DFT results

1. amorphous SiO2 with 4.1 OH groups per square nanometer, reaction O-H* + (O)2BCl* → (O)3B* + HCl (later ligand exchange; following O-H* + BCl3 → O-BCl2* + HCl and then O-H* + O-BCl2* → (O)2BCl* + HCl; the grafted B is bonded to two O of the surface), surface cell area 1.45 nm²: r2SCAN+rVV10 (remark: one patch of a glass that a learned potential made) H-Cl distance at the transition state (a bond that the reaction forms) 1.62 Å, B-O distance at the transition state (a bond that the reaction forms) 1.51 Å, O-H distance at the transition state (a bond that the reaction breaks) 1.17 Å, B-Cl distance at the transition state (a bond that the reaction breaks) 2.52 Å, lower bound on the transition state's imaginary frequency 760 cm-1
2. Cd at the Σ9 symmetric tilt grain boundary with [1-10] tilt axis and (221) habit plane in fcc Al, one solute per 0.96 nm² of boundary area: RPBE (remark: the same calculation in r2SCAN missed its lab check) segregation energy from a substitutional site in bulk Al (negative if bound) (most stable site) -0.27 eV
3. non-crystalline In–Ga–Zn oxide with [In]:[Ga]:[Zn] = 3:1:2, O atom (bonded to 2 In and 2 Ga; 3.81 Å from the defect) at an O vacancy holding one H (charge +1; as H on metal; the missing O was bonded to 4 In; nearest metals In at 2.1 Å, In at 2.3 Å, In at 2.3 Å, In at 2.5 Å and Ga at 3.5 Å): r²SCAN (remark: not checked against measurements; a learned potential made the glass; without the cell's charged background, about 0.2 eV higher per unit of positive charge; with the core hole its sign may differ) initial-state O 1s binding-energy shift (relative to its element's mean in the defect-free film) 0.58 eV, initial-state O 1s binding-energy shift (relative to the same atom without the defect) 0.09 eV
4. Ruddlesden-Popper Ca2TiO4, (001) film at 0% biaxial strain, space group Pbca: DD-PBE0 on r2SCAN+rVV10 geometries (remark: not checked against measurements) calculated band gap 4.27 eV
5. Ir(111)/W(110)/Ir(111) heterostructure (fcc/bcc/fcc, 4 atomic planes of W), layers named in order from the bottom, domain matching 15:14:15 in surface cells, strain within 1.8%, close-packed rows offset in azimuth by 11° then 11° relative to the preceding layer, two leads crystallographically aligned: r²SCAN (remark: an idealized interface) interlayer spacing (between the lower Ir and the W) 2.29 Å, shortest Ir-W distance (between the lower Ir and the W) 2.48 Å
6. Mo(110)-(2×1)-O (θ = 1/2, 3-fold hollow sites), Zr atom (in C9H17N2Zr; bonded to 2 N and 5 C, and to 2 O of the surface) of reacted ZrCp(NMe2)3 (split into C9H17N2Zr (on Mo and O) and C2H6N (on Mo)), θ = 0.89 nm⁻²: r2SCAN+rVV10 (remark: other products may be lower) height above the adsorbate-free surface's top heavy atom 1.9 Å
7. electron-induced dipolar dissociation of gaseous H2NO into H⁻ and HNO⁺: PBE0-D3(BJ)//ωB97X-D3(BJ) (remark: not checked against measurements) thermochemical threshold energy at 0 K 12.37 eV
8. Ni(CH2CHCH2)(CH2CHCH)* → Ni(CH2CHCH2)* + CH2CHCH* on Ni(111): rev-vdW-DF2 (remark: this method missed its lab check; the saddle has no imaginary mode on a rigid slab) activation barrier from the adsorbed reactant 0.48 eV
9. wurtzite GaN doped with 66.7% Sc on the cation sites, cell and ions relaxed to zero stress, single Sc32Ga16N48 SQS cell: r2SCAN+rVV10 density 4.413 g/cm³, effective polar phonon frequency (perpendicular to c) 534 cm-1, effective polar phonon frequency (along c) 271 cm-1
10. Si-C bond-breaking step in wet etching of low-k SiCOH (modeled by the Si(OH)3-CH3 cluster) by HF in water, 3 further explicit waters, etchant at 1 mol/L, a second alternative to the lowest path found, dissociative path: ωB97M-V/SMD//B3LYP-D4 (remark: this method missed its lab check; rough, as a constrained structure stands in for a saddle) Gibbs energy barrier at 25 °C (largest rise from the reactants or any minimum reached first) 184.5 kJ/mol
11. amorphous In-Ga-Zn oxide (In:Ga:Zn = 1:3:2), O vacancy holding one H (charge 0; as H on metal; the missing O was bonded to 3 Ga; nearest metals Ga at 1.9 Å, Ga at 1.9 Å, Ga at 2.5 Å, Ga at 3.3 Å and Ga at 3.3 Å): HSE06 on r2SCAN geometries (remark: not checked against measurements; a learned potential made the glass; this form is never the stable one in HSE06) standard deviation of the whole ESR pattern from In, Ga and H hyperfine splittings 71.8 mT, standard deviation of the whole ESR pattern from In, Ga and H hyperfine splittings (without the nucleus that adds most) 5.9 mT, participation ratio of the spin (as a share of a cell of about 170 atoms) 0.036
12. A15 Nb3Al: r2SCAN + spin-orbit coupling (remark: not checked against measurements; the lattice has imaginary phonons at 295 K in one or more functionals) Fermi surface area summed over both spins 37.9 Å⁻², mean Fermi velocity 2.93 ×10⁵ m/s, density of states at the Fermi level 1.66 states/(eV atom)